DFT results

Q: What does rev-vdW-DF2 give for RuCp2 adsorbed on Al-terminated RuAl(100)?
A: The longest ruthenium-carbon bond length in the adsorbate is 2.19 Å and the d_max(C-C) within the adsorbate is 1.44 Å.